First-principles data

gas-phase abstraction Rh(MeCp)(chd) + OH → Rh(cyclo[CH2CHCHCHCHCH])(MeCp) + H2O, chd: 1,3-cyclohexadiene by PW6B95-D3(BJ)//ωB97X-D3(BJ) (remark: the same calculation in ωB97M-V missed its lab check on transition metals' reaction enthalpies) → 298 K reaction enthalpy -153.0 kJ mol⁻¹
gas-phase ligand-exchange reaction YCl3 + Al(C2H5)3 → Y(C2H5)Cl2 + Al(C2H5)2Cl by r2SCAN-D4//ωB97X-D3(BJ) (remark: not checked against measurements) → 298 K reaction enthalpy 45.2 kJ mol⁻¹
gas-phase protolysis MoH2(EtCp)2 + CH3OH → MoH(CH3O)(EtCp)2 + H2 by PW6B95-D3(BJ)//ωB97X-D3(BJ) (remark: the same calculation in ωB97M-V missed its lab check on transition metals' reaction enthalpies) → 298 K reaction enthalpy 2.4 kJ mol⁻¹
gas-phase ligand-exchange reaction GaF3 + BBr3 → GaBrF2 + BBr2F by PW6B95-D3(BJ)//ωB97X-D3(BJ) (remark: not checked against measurements) → 298 K reaction enthalpy -117.0 kJ mol⁻¹